{"formula": "amorphous In-Ga-Zn oxide (In:Ga:Zn = 1:1:4)", "case": "O atom (bonded to 2 Ga and 1 Zn; 2.77 Å from the defect) at an O vacancy holding two H (charge +2; as one H on metal and a hydroxyl; the missing O was bonded to 1 Ga and 2 Zn; nearest metals Ga at 1.8 Å, Zn at 1.9 Å, Zn at 2.9 Å, Ga at 3.3 Å and Zn at 3.4 Å)", "xc": "LAK on r2SCAN geometries", "remark": "such values missed their lab check; a learned potential made the glass", "C_Q(¹⁷O) [MHz]": 4.61}
{"formula": "amorphous InGaZnO_x (In/Ga/Zn molar ratio 2/1/1)", "case": "O atom (bonded to 2 In and 1 Ga; 2.11 Å from the defect) at interstitial H (charge -1; as a hydroxyl; nearest metals Zn at 2.4 Å, Ga at 2.9 Å, In at 2.9 Å, In at 2.9 Å and In at 3.0 Å)", "xc": "HSE06 on r2SCAN geometries", "remark": "such values missed their lab check; a learned potential made the glass; it may ionize in a larger cell; metals trap two of the electrons, and in HSE06 such forms are almost never as stable as charge +1", "C_Q(¹⁷O) [MHz]": 4.63}
{"formula": "amorphous InGaZnO4", "case": "O atom (bonded to 1 In and 3 Zn at 1.95 to 2.08 Å), defect-free, quenched sample 5", "xc": "LAK on r2SCAN geometries", "remark": "such values missed their lab check; a learned potential made the glass; the sign means little, as η is near 1", "C_Q(¹⁷O) [MHz]": 2.13}
{"formula": "amorphous InGaZnO_x (In/Ga/Zn molar ratio 3/1/1)", "case": "O atom (bonded to 4 Zn; 3.02 Å from the defect) at an O vacancy (charge 0; the missing O was bonded to 1 In and 3 Zn; nearest metals In at 1.2 Å, Zn at 2.0 Å, Zn at 2.4 Å, Zn at 2.8 Å and Zn at 3.3 Å)", "xc": "r²SCAN", "remark": "such values missed their lab check; a learned potential made the glass; the sign means little, as η is near 1", "C_Q(¹⁷O) [MHz]": -0.93, "asymmetry parameter of the nuclear quadrupole interaction": 0.92}
{"formula": "amorphous In-Ga-O with In:Ga = 2:1", "case": "O atom (bonded to 3 In and 1 Ga at 2.11 to 2.22 Å), pristine structure from quench run 2", "xc": "r2SCAN with semicore states", "remark": "such values missed their lab check; a learned potential made the glass", "C_Q(¹⁷O) [MHz]": -1.96}
{"formula": "amorphous In-Ga oxide (In:Ga = 1:1)", "case": "O atom (bonded to 3 In and 1 Ga at 1.91 to 2.35 Å), defect-free, quenched sample 2", "xc": "r²SCAN", "remark": "such values missed their lab check; a learned potential made the glass", "C_Q(¹⁷O) [MHz]": -3.42, "asymmetry parameter of the nuclear quadrupole interaction": 0.64}
{"formula": "amorphous InGaZnO_x (In/Ga/Zn molar ratio 1/3/2)", "case": "O atom (bonded to 2 In, 1 Ga and 1 Zn at 1.94 to 2.37 Å), pristine structure from quench run 4", "xc": "HSE06 on r2SCAN geometries", "remark": "such values missed their lab check; a learned potential made the glass", "C_Q(¹⁷O) [MHz]": 4.76}
{"formula": "amorphous In2O3", "case": "O atom (bonded to 3 In; 2.81 Å from the defect) at interstitial H (charge -1; as H on metal; nearest metals In at 1.8 Å, In at 1.9 Å, In at 3.2 Å, In at 3.3 Å and In at 3.4 Å)", "xc": "HSE06 on r2SCAN geometries", "remark": "such values missed their lab check; a learned potential made the glass; usually not the lowest form at this charge; includes a lasting rearrangement of the glass", "C_Q(¹⁷O) [MHz]": 4.78}
{"formula": "amorphous In-Ga-Zn oxide (In:Ga:Zn = 10:1:1)", "case": "O atom (bonded to 4 In; 2.71 Å from the defect) at interstitial H (charge +1; as a hydroxyl; nearest metals Zn at 2.2 Å, In at 2.6 Å, In at 2.7 Å, In at 2.8 Å and In at 2.9 Å)", "xc": "r²SCAN", "remark": "such values missed their lab check; a learned potential made the glass", "C_Q(¹⁷O) [MHz]": -1.97, "asymmetry parameter of the nuclear quadrupole interaction": 0.64}
{"formula": "amorphous InGaZnO_x (In/Ga/Zn molar ratio 1/4/1)", "case": "O atom (bonded to 1 In and 2 Ga; 3.85 Å from the defect) at an O vacancy holding one H (charge -1; as H on metal; the missing O was bonded to 1 In and 2 Ga; nearest metals Ga at 1.5 Å, In at 1.6 Å, Ga at 2.3 Å, Ga at 3.3 Å and Zn at 3.6 Å)", "xc": "r²SCAN", "remark": "such values missed their lab check; a learned potential made the glass; metals trap two of the electrons, and in HSE06 such forms are almost never as stable as charge +1", "C_Q(¹⁷O) [MHz]": 6.98, "asymmetry parameter of the nuclear quadrupole interaction": 0.14}
{"formula": "amorphous In-Zn oxide (In:Zn = 1:5)", "case": "O atom (bonded to 4 Zn; 3.00 Å from the defect) at an O vacancy (charge 0; the missing O was bonded to 4 Zn; nearest metals Zn at 1.5 Å, Zn at 1.8 Å, Zn at 2.0 Å, Zn at 2.4 Å and Zn at 3.2 Å)", "xc": "LAK on r2SCAN geometries", "remark": "such values missed their lab check; a learned potential made the glass", "C_Q(¹⁷O) [MHz]": 2.11}
{"formula": "amorphous In-Ga-O with In:Ga = 1:2", "case": "O atom (bonded to 1 In and 2 Ga; 3.92 Å from the defect) at an O vacancy (charge +2; the missing O was bonded to 4 In; nearest metals In at 2.0 Å, In at 2.2 Å, In at 2.5 Å, Ga at 3.2 Å and In at 3.5 Å)", "xc": "LAK on r2SCAN geometries", "remark": "such values missed their lab check; a learned potential made the glass; includes a lasting rearrangement of the glass", "C_Q(¹⁷O) [MHz]": 5.28}
{"formula": "amorphous InGaZnO_x (In/Ga/Zn molar ratio 1/1/2)", "case": "O atom (of a hydroxyl; neighbours Ga at 1.89 Å (which has 4 O), Zn at 2.16 Å (3 O), In at 2.50 Å (6 O); H at 0.966 Å; 0.97 Å from the defect) at interstitial H (charge -1; as a hydroxyl; nearest metals Ga at 2.5 Å, Zn at 2.8 Å, In at 2.9 Å, Ga at 3.0 Å and Zn at 3.3 Å)", "xc": "HSE06 on r2SCAN geometries", "remark": "such values missed their lab check; a learned potential made the glass; metals trap two of the electrons, and in HSE06 such forms are almost never as stable as charge +1; includes a lasting rearrangement of the glass", "C_Q(¹⁷O) [MHz]": -6.64, "asymmetry parameter of the nuclear quadrupole interaction": 0.83}
{"formula": "amorphous In-Ga-Zn oxide (In:Ga:Zn = 2:1:3)", "case": "O atom (bonded to 1 In and 3 Zn; 3.06 Å from the defect) at interstitial H (charge -1; as a hydroxyl; nearest metals Zn at 2.3 Å, Zn at 2.4 Å, Zn at 2.5 Å, In at 2.5 Å and Zn at 2.7 Å)", "xc": "LAK on r2SCAN geometries", "remark": "such values missed their lab check; a learned potential made the glass; it may ionize in a larger cell; metals trap two of the electrons, and in HSE06 such forms are almost never as stable as charge +1; includes a lasting rearrangement of the glass; the sign means little, as η is near 1", "C_Q(¹⁷O) [MHz]": 1.59}
{"formula": "amorphous In-Zn-O with In:Zn = 1:3", "case": "O atom (neighbours In at 2.10 Å (which has 5 O), Zn at 2.14 Å (4 O), In at 2.16 Å (5 O), In at 2.20 Å (6 O); 2.87 Å from the defect) at an O vacancy holding one H (charge +1; as H on metal; the missing O was bonded to 2 In and 2 Zn; nearest metals In at 2.1 Å, Zn at 2.2 Å, In at 2.5 Å, Zn at 2.7 Å and Zn at 2.7 Å)", "xc": "HSE06 on r2SCAN geometries", "remark": "such values missed their lab check; a learned potential made the glass", "C_Q(¹⁷O) [MHz]": 3.53, "asymmetry parameter of the nuclear quadrupole interaction": 0.58}
{"formula": "amorphous InGaZnO_x (In/Ga/Zn molar ratio 4/2/3)", "case": "O atom (bonded to 2 In and 2 Zn; 2.54 Å from the defect) at an O vacancy holding one H (charge -1; as H on metal; the missing O was bonded to 1 In, 1 Ga and 1 Zn; nearest metals Ga at 1.4 Å, In at 1.8 Å, Zn at 2.2 Å, In at 3.2 Å and Zn at 3.3 Å)", "xc": "r²SCAN", "remark": "such values missed their lab check; a learned potential made the glass; it may ionize in a larger cell; metals trap two of the electrons, and in HSE06 such forms are almost never as stable as charge +1", "C_Q(¹⁷O) [MHz]": 2.54, "asymmetry parameter of the nuclear quadrupole interaction": 0.33}
{"formula": "amorphous In-Ga-Zn oxide (In:Ga:Zn = 3:2:1)", "case": "O atom (bonded to 3 In and 1 Ga; 3.33 Å from the defect) at interstitial H (charge +1; as a hydroxyl; nearest metals Ga at 2.4 Å, In at 2.6 Å, Zn at 2.6 Å, Ga at 2.8 Å and In at 3.1 Å)", "xc": "r²SCAN", "remark": "such values missed their lab check; a learned potential made the glass", "C_Q(¹⁷O) [MHz]": -2.18, "asymmetry parameter of the nuclear quadrupole interaction": 0.83}
{"formula": "amorphous In-Ga-Zn oxide (In:Ga:Zn = 2:2:1)", "case": "O atom (bonded to 3 In and 1 Ga; 3.98 Å from the defect) at interstitial H (charge -1; as a hydroxyl; nearest metals Ga at 2.3 Å, In at 2.6 Å, In at 2.7 Å, Ga at 2.7 Å and In at 2.9 Å)", "xc": "r²SCAN", "remark": "such values missed their lab check; a learned potential made the glass; the structure isn't a minimum in HSE06; metals trap two of the electrons, and in HSE06 such forms are almost never as stable as charge +1", "C_Q(¹⁷O) [MHz]": 2.98, "asymmetry parameter of the nuclear quadrupole interaction": 0.75}
{"formula": "amorphous In-Ga-Zn oxide (In:Ga:Zn = 5:1:6)", "case": "O atom (bonded to 1 In and 3 Zn; 3.13 Å from the defect) at an O vacancy holding two H (charge +2; as one H on metal and a hydroxyl; the missing O was bonded to 1 In, 1 Ga and 1 Zn; nearest metals Zn at 1.7 Å, Ga at 2.0 Å, In at 2.8 Å, Zn at 3.3 Å and Zn at 3.3 Å)", "xc": "HSE06 on r2SCAN geometries", "remark": "such values missed their lab check; a learned potential made the glass", "C_Q(¹⁷O) [MHz]": 2.04}
{"formula": "amorphous Ga2O3", "case": "O atom (bonded to 4 Ga at 1.82 to 2.28 Å), defect-free, quenched sample 2", "xc": "LAK on r2SCAN geometries", "remark": "such values missed their lab check; a learned potential made the glass", "C_Q(¹⁷O) [MHz]": 2.44}
{"formula": "amorphous In-Ga-Zn oxide (In:Ga:Zn = 4:1:1)", "case": "O atom (bonded to 3 In; 3.07 Å from the defect) at an O vacancy (charge 0; the missing O was bonded to 3 In and 1 Zn; nearest metals Zn at 1.9 Å, In at 2.0 Å, In at 2.1 Å, In at 2.3 Å and In at 3.7 Å)", "xc": "HSE06 on r2SCAN geometries", "remark": "such values missed their lab check; a learned potential made the glass; it may ionize in a larger cell; the sign means little, as η is near 1", "C_Q(¹⁷O) [MHz]": 2.48}
{"formula": "amorphous In-Ga-Zn oxide (In:Ga:Zn = 1:2:1)", "case": "O atom (neighbours Ga at 1.79 Å (which has 4 O), In at 2.08 Å (5 O), In at 2.31 Å (6 O); 2.77 Å from the defect) at an O vacancy holding one H (charge -1; as H on metal; the missing O was bonded to 1 In and 2 Ga; nearest metals Ga at 1.9 Å, In at 2.5 Å, Ga at 2.7 Å, In at 3.0 Å and In at 3.6 Å)", "xc": "LAK on r2SCAN geometries", "remark": "such values missed their lab check; a learned potential made the glass; metals trap two of the electrons, and in HSE06 such forms are almost never as stable as charge +1; includes a lasting rearrangement of the glass; the sign means little, as η is near 1", "C_Q(¹⁷O) [MHz]": 4.59, "asymmetry parameter of the nuclear quadrupole interaction": 0.97}
{"formula": "amorphous InGaZnO_x (In/Ga/Zn molar ratio 5/1/3)", "case": "O atom (bonded to 2 In and 2 Zn at 1.91 to 2.17 Å), pristine structure from quench run 4", "xc": "HSE06 on r2SCAN geometries", "remark": "such values missed their lab check; a learned potential made the glass", "C_Q(¹⁷O) [MHz]": 2.12}
{"formula": "amorphous InGaZnO_x (In/Ga/Zn molar ratio 2/3/1)", "case": "O atom (bonded to 1 In, 1 Ga and 1 Zn; to 1 In, 2 Ga and 1 Zn without the defect; 3.30 Å from the defect) at an O vacancy (charge +2; the missing O was bonded to 2 Ga and 1 Zn; nearest metals Zn at 1.6 Å, Ga at 2.4 Å, Ga at 2.7 Å, Zn at 3.5 Å and Ga at 3.5 Å)", "xc": "HSE06 on r2SCAN geometries", "remark": "such values missed their lab check; a learned potential made the glass; the sign means little, as η is near 1", "C_Q(¹⁷O) [MHz]": 1.52}